{"compound": "PdAuSn2", "space_group": "P-3m1", "system": "(10-10) surface, 14.7 Å thin film", "method": "GGA-PBE", "surface energy [J/m2]": 0.7}
{"compound": "Fe2O3", "space_group": "R-3c", "system": "(0001) surface, 4.4 Å thin film", "method": "MACE-MPA-0 (machine-learned potential)", "surface energy [J/m2]": 0.9, "lab value": "Fe2O3 (haematite, R-3c): mean surface energy = 1.357 J/m² (surface free energy in vacuo)"}
{"compound": "rock-salt NiO", "system": "(110) surface, 7.2 Å thin film", "method": "PET-OMAD-S (machine-learned potential)", "surface energy [J/m2]": 1.0}
{"compound": "CoNiGeSi", "space_group": "Pmc21", "system": "(010) surface, 11.6 Å film", "method": "GGA-PBE", "remark": "doubtful: it includes the strain energy of another functional's geometry", "surface energy [J/m2]": 2.0}
{"compound": "In2AlAs2Sb", "space_group": "P3m1", "system": "(11-20) surface, 8.6 Å thin film", "method": "r2SCAN meta-GGA", "surface energy [J/m2]": 0.5}
{"compound": "cubic SrF2", "system": "(111) surface, 13.5 Å thin film", "method": "GGA-PBE", "surface energy [J/m2]": 0.3, "lab value": "surface energy = 0.42 J/m² (single crystal, (111) face, cleavage)"}
{"compound": "AgInSe2", "space_group": "P3m1", "system": "(11-20) surface, 8.6 Å film", "method": "MACE-MPA-0 (machine-learned potential)", "surface energy [J/m2]": 0.2}
{"compound": "Cd3Zn2S3Se2", "space_group": "R3m", "system": "(11-20) surface, 6.1 Å thin film", "method": "SCAN", "remark": "doubtful: it includes the strain energy of another functional's geometry", "surface energy [J/m2]": 0.5}
{"compound": "NiAl3", "space_group": "Pnma", "system": "(010) surface, 3.7 Å thin film", "method": "MACE-MPA-0 (machine-learned potential)", "surface energy [J/m2]": 1.5}
{"compound": "beta-Si3N4", "system": "(0001) surface, 7.3 Å thin film", "method": "DFT-LDA", "remark": "doubtful: it includes the strain energy of another functional's geometry", "surface energy [J/m2]": 3.2, "lab value": "Si3N4 (phase not stated): mean surface energy = 1.8 J/m² (clean powder)"}
{"compound": "Ga3Al2P4As", "space_group": "R3m", "system": "(11-20) surface, 5.9 Å thin film", "method": "GGA-PBE", "surface energy [J/m2]": 0.8}
{"compound": "β-FeB", "space_group": "Pnma", "system": "(001) surface, 4.0 Å thin film", "method": "r2SCAN meta-GGA", "remark": "doubtful: it includes the strain energy of another functional's geometry", "surface energy [J/m2]": 2.4}
{"compound": "NbP", "space_group": "I4_1md", "system": "(110) surface, 5.9 Å thin film", "method": "GGA-PBE", "surface energy [J/m2]": 2.2}
{"compound": "Hf2TiCN2", "space_group": "Imm2", "system": "(010) surface, 11.3 Å thin film", "method": "PBE+rVV10L", "remark": "doubtful: it includes the strain energy of another functional's geometry", "surface energy [J/m2]": 1.8}
{"compound": "MgZn3O4", "space_group": "P3m1", "system": "(11-20) surface, 8.1 Å thin film", "method": "MACE-MPA-0 (machine-learned potential)", "surface energy [J/m2]": 1.0}
{"compound": "In2Ga2AlAs5", "space_group": "Cm", "system": "(010) surface, 4.1 Å thin film", "method": "DFT-LDA", "surface energy [J/m2]": 0.6}